3C-SiC in F-43m, No. 216, Co on the C site (CoC), charge state +2, 1 unpaired electron, off-center Co, resembling a vacancy-interstitial pair, phonon-carrier scattering neglected, defect concentration 1×10²⁰ cm⁻³, 300 K, RTA; HSE06 (partly with r2SCAN force constants) + T-matrix and Boltzmann transport (remark: the same calculation in r2SCAN missed its lab check on dopants that give free carriers; the defect's scattering is probably a little low; leaves out scattering by the defect's spin or reorientation; may not be converged in the phonon mesh; from a small supercell, whose images affect the defect strongly; rough, as a distortion around the defect is nearly unstable); phonon frequency at 50% cumulative lattice thermal conductivity: 1.9 THz; MFP below which phonons contribute 50% of the lattice thermal conductivity: 1900 nm
InGaZnO$_4$ (amorphous, low density, 5.24 g/cm³), O atom (bonded to 1 In and 2 Ga; 3.53 Å from the defect) at an O vacancy with one H 3.9 Å away (charge -1; as H on metal; the missing O was bonded to 2 In and 1 Ga; the metals nearest to the vacant site are In at 1.6 Å, In at 2.0 Å, In at 2.9 Å, In at 3.5 Å and Ga at 3.5 Å); LAK on r2SCAN geometries (remark: such values missed their lab check; a learned potential made the glass; metals trap two of the electrons, and in HSE06 such forms are almost never as stable as charge +1; the sign means little, as η is near 1); ¹⁷O NMR quadrupolar coupling parameter C_Q: 4.41 MHz
hydroxylated anatase TiO$_2$(001) surface (4.7 terminal OH/nm²), C atom (in C6H6N; bonded to H and 2 C; one of 5 alike) of the adsorbed product of the step OH* + aniline → NHPh* + H2O, surface coverage 0.78 nm⁻²; r2SCAN ΔSCF on r2SCAN+rVV10 geometries (remark: not checked against measurements; the real surface's full reconstruction is left out; the product may have lower forms); core-level C 1s binding-energy shift (relative to C bonded to H and 2 C in gaseous aniline, C-C 1.39 to 1.40 Å): -0.61 eV; initial-state part of the C 1s shift (relative to C bonded to H and 2 C in gaseous aniline, C-C 1.39 to 1.40 Å): 0.78 eV; final-state (screening) part of the C 1s shift (relative to C bonded to H and 2 C in gaseous aniline, C-C 1.39 to 1.40 Å): -1.39 eV
Pt on Ta's site in amorphous TaB2, mean over sites; RPBE on r2SCAN geometries (remark: not checked against measurements; a learned potential made the glass; sites were chosen for an easy hop of the host's atom); energy barrier for hopping into an adjacent Ta vacancy: 0.56 eV
SiO$_2$ in P4$_1$2$_1$2, No. 92, (001) slab, α-cristobalite structure, 20.7 Å slab, cut between atomic planes 0.79 Å apart, with O outermost on both sides, reconstructed in a cell of 4.97 × 9.94 Å, for the outermost O atom; r2SCAN (remark: may depend on the slab's thickness; the slab may have begun to change phase, so it may depend on the thickness); Bader charge: -1.60 e; shortest oxygen-silicon distance: 1.666 Å
the aqueous cleavage of the Si-Si bond of SiH2(SiH3)-SiH3 (a cluster model of silicon) by F⁻, 6 further explicit waters, etchant at 1 mol/L, an alternative to the lowest path found, associative path; LC-ωPBE-D3(BJ)/SMD//B3LYP-D4 (remark: this method missed its lab check; rough, as a constrained structure stands in for a saddle); Gibbs free energy barrier at 25 °C (largest rise from the reactants or any preceding minimum): 119.0 kJ/mol
MoF$_5$* + SiH$_3$* → MoF$_4$* + SiH$_3$F* on the Mo/Si-terminated tetragonal MoSi$_2$(110) surface; harmonic transition-state theory on optB88-vdW//rev-vdW-DF2 (remark: the same calculation in rev-vdW-DF2 missed its lab check on barriers; a lower path, on which other bonds change too, may exist); common logarithm of the rate constant of the forward reaction in s⁻¹ per site, at 200 °C and unit coverages: 4.7; common logarithm of the rate constant of the forward reaction in s⁻¹ per site, at 300 °C and unit coverages: 6.1; common logarithm of the rate constant of the forward reaction in s⁻¹ per site, at 400 °C and unit coverages: 7.0; log10 k$_b$ (s⁻¹ per site, unit coverages) at 300 °C: -2.8
cubic Y2O3 in Ia-3, Zn on Y's site, charge +2, spin 3/2, on the Y site with 6 O at a mean 2.28 Å, about C3 symmetry, nucleus: O with 3 Y at 2.30 to 2.39 Å, with the most spin, mean of 3 alike; r2SCAN on HSE06 geometries (remark: a lower, rearranged state exists; the ground state is unsure); C$_Q$(¹⁷O): -13.6 MHz; atomic spin population (Voronoi partitioning): 0.743 electrons
Al on a Si site at the Si-terminated NiSi$_2$(111)/N-terminated TiN(111) coincidence interface, one impurity atom per 0.88 nm², near-coincidence match of 7:12 surface cells, in-plane rotation 10.9°, misfit accommodated by straining TiN -2.8% and -2.8%; PBEsol (remark: the same calculation in r2SCAN missed its lab check; an idealized interface, with no sites tried inside the TiN; the conductor would break within itself first; the fracture surfaces are metastable); change in ideal work of separation per segregant atom, Rice-Wang thermodynamic model, segregant on the NiSi$_2$ fracture surface (negative if embrittling): -0.05 eV
PH3 adsorbed on Al-terminated NiAl(100); rev-vdW-DF2; change in zero-point energy upon adsorption: 0.06 eV; net Bader charge of the adsorbate: -0.19 e; ΔΦ upon adsorption (1 adsorbate per 1.0 nm²): -0.55 eV; largest harmonic frequency of the adsorbed species: 2340 cm^-1
gaseous SnCl(NMe2), name: chloro(dimethylamido)tin; binary-encounter-Bethe (BEB) theory on Hartree-Fock orbitals with an ωB97M-V threshold (remark: not checked against measurements); k$_{iz}$ (Maxwellian, T$_e$ = 2 eV): 6.2e-16 m³/s; k$_{iz}$ (Maxwellian, T$_e$ = 3 eV): 4.2e-15 m³/s; k$_{iz}$ (Maxwellian, T$_e$ = 5 eV): 2.4e-14 m³/s
clean Si(001)-2×1, with its top layer of Sb, neutral Pb atom on Si's site, 2.36 nm² cell; r2SCAN+rVV10 (remark: this method missed its lab check; includes a rearrangement of the surface); segregation energy from layer 9 to layer 3 (beneath a dimer row), negative if favorable: 0.16 eV
Si dangling bond (backed by three Si) with added Br near the interface of SiO2 on Si0.75Ge0.25(001) strained to Si, at a depth of 0.8 Å in the Si$_{0.75}$Ge$_{0.25}$ from interface 2; HSE06 (remark: one site in one model); net spin magnetic moment in charge state 0: 0.00 μ_B; shortest bond length of the Br atom, to Si, charge state 0: 2.208 Å; IAO charge on the bromine atom (q = 0): -0.15 e
diffusion of the interstitial N along the Σ5 (210)[001] symmetric tilt grain boundary in CsCl-type RuAl; RPBE (remark: not checked against measurements); ΔE$_m$ ([001]): 0.35 eV; ΔE$_m$ ([1-20]): 1.77 eV; lowest activation energy for migration along the boundary minus that in the bulk: -1.29 eV; migration barrier in the easiest direction minus the bulk's, plus the segregation energy: -1.42 eV
amorphous Ta$_2$O$_5$ with a surface OH density of 4.7 nm⁻², N atom (bonded to 2 C, and to Ta of the surface) of intact adsorbed pyridine, surface coverage 0.79 nm⁻²; r2SCAN on r2SCAN+rVV10 geometries (remark: one small patch, and a learned potential made the glass; the surface is metastable, as it has a lower form); ground-state q$_{Bader}$(N): -1.35 e; Bader atomic charge q(N) in the core-hole final state, hole charge counted: -1.21 e; screening electrons gained by the adsorbate with the core hole (Bader count, which overstates charge transfer): 0.17
gas-phase ligand exchange Co(tmeda)Cl2 + SiH2I2 → Co(tmeda)ClI + SiH2ClI, tmeda: tetramethylethylenediamine; ωB97M-V//ωB97X-D3(BJ) (remark: not checked against measurements); ΔH‡(298 K) from separated reactants on the quartet surface: 42.6 kJ/mol